DFT results

r²SCAN molecular dynamics run on rearranged form of amorphous HfO2 with F, then modified (O replaced by 2 F: 5.0 per nm²), recoil ejection of HfF5 from the surface, kick along the outward normal to the group HfF5 as a whole with ligands that it shared with its neighbours, which has 2 Hf-F and 4 F-Hf bonds to the surface and whose Hf lies 1.82 Å below the highest atom, 1.19 nm² cell at 0 K, one trajectory after a recoil of 7.741 eV, the departing fragment being the kicked atoms with any ligands that hung on them, less any that have broken away (remark: may be off, as the trajectory didn't conserve energy well; a learned potential made the glass) finished: retarding force on the leaving fragment at 401.03 fs = -0.12 eV/Å, retarding force on the leaving fragment at 458.03 fs = 0.01 eV/Å, retarding force on the leaving fragment at 542.03 fs = -0.08 eV/Å
r²SCAN molecular dynamics run on rearranged amorphous SiO2 with OH, then modified by adding 1.4 HCl per nm², recoil ejection of SiCl(OH) from the surface, SiCl(OH) launched outward along the surface normal with 17.84 eV, all its atoms at one velocity, 2 Si-O surface bonds, Si 2.65 Å below the highest atom, 1.45 nm² cell at 0 K, single run, the outgoing fragment being the kicked atoms with any ligands still hanging on, minus any that broke away (remark: may be off, as the trajectory didn't conserve energy well; a learned potential made the glass) finished: retarding force on the leaving fragment at 8.22 fs = 8.22 eV/Å, retarding force on the leaving fragment at 16.79 fs = 9.31 eV/Å, retarding force on the leaving fragment at 28.77 fs = 8.34 eV/Å, retarding force on the leaving fragment at 43.65 fs = 2.22 eV/Å, retarding force on the leaving fragment at 64.61 fs = 4.18 eV/Å, retarding force on the leaving fragment at 108.78 fs = 0.76 eV/Å
r²SCAN molecular dynamics run on initially adsorbate-free Mo(110) slab with N added at an areal density of 3.6 nm⁻², recoil ejection of MoN from the surface, outward-normal kick to the whole MoN group incl. shared ligands, 10 Mo-Mo and 2 N-Mo bonds to the surface, Mo 1.08 Å below the highest atom, 0.84 nm² cell, 0 K, single trajectory at 10.93 eV recoil, departing fragment = kicked atoms plus ligands still attached, minus any that broke away finished: retarding force on the leaving fragment at 134.97 fs = 1.25 eV/Å, retarding force on the leaving fragment at 199.18 fs = 1.06 eV/Å, retarding force on the leaving fragment at 232.86 fs = 0.23 eV/Å
r²SCAN molecular dynamics run on Si–H- and NH-bearing β-Si3N4(0001) (6.0 and 6.0 per nm² respectively), recoil ejection of SiH from the surface, SiH launched outward along the surface normal with 19.9 eV, all its atoms at one velocity, 3 Si-N surface bonds, Si 1.16 Å below the highest atom, 1.50 nm² cell at 0 K, single run, the outgoing fragment being the kicked atoms with any ligands still hanging on, minus any that broke away (remark: may be off, as the trajectory didn't conserve energy well) finished: retarding force on the leaving fragment at 4.74 fs = 7.59 eV/Å, retarding force on the leaving fragment at 9.6 fs = 9.47 eV/Å, retarding force on the leaving fragment at 15.49 fs = 7.82 eV/Å, retarding force on the leaving fragment at 23.19 fs = 7.27 eV/Å, retarding force on the leaving fragment at 34.41 fs = 5.45 eV/Å, retarding force on the leaving fragment at 196.7 fs = -1.66 eV/Å
r²SCAN molecular dynamics run on Si(100)-(2×1):Cl with one Cl per dimer Si atom, recoil ejection of SiCl from the surface, kick 50° from the outward normal at a random open azimuth to the group SiCl as a whole, which has 3 Si-Si bonds to the surface and whose Si lies 1.94 Å below the highest atom, 1.18 nm² cell at 0 K, one trajectory after a recoil of 8.587 eV, the departing fragment being the kicked atoms with any ligands that hung on them, less any that have broken away (remark: may be off, as the trajectory didn't conserve energy well) finished: retarding force on the leaving fragment at 17.38 fs = 3.24 eV/Å, retarding force on the leaving fragment at 38.41 fs = 2.80 eV/Å, retarding force on the leaving fragment at 80.35 fs = 0.58 eV/Å, retarding force on the leaving fragment at 148.12 fs = 0.44 eV/Å, retarding force on the leaving fragment at 271.34 fs = -0.29 eV/Å, retarding force on the leaving fragment at 501.87 fs = 1.22 eV/Å